Calculated properties

CaPbMo2O8 (I-4) was studied in PET-OMAD-S (machine-learned potential), where its modulus of rigidity (Hill average) equals 30.47 GPa, its VRH-averaged elastic modulus E equals 80.27 GPa, its maximum phonon frequency at Γ (simulation cell) equals 857.4 cm^-1, its excess enthalpy over a mechanical mixture of I41/a CaMoO<sub>4</sub> and I41/a PbMoO<sub>4</sub> equals 8.823 meV per atom, its Poisson's ratio (Hill) equals 0.317 and its longitudinal wave velocity of the polycrystalline aggregate equals 4.464 km s⁻¹.

Within MACE-MPA-0 (machine-learned potential), monoclinic Na₂ScAsS₄ (P2/m, no. 10) is found to have a mean atomic volume of 20.6 A^3/atom.

Within LDA, ScRb<sub>3</sub>Br<sub>6</sub> (R-3, #148) is found to have a formation energy of -2.03 eV per atom.

RuGe (P6/mmm, #191) was studied in HSE (remark: without LO-TO splitting), where its top zone-centre optical mode equals 310 cm^-1.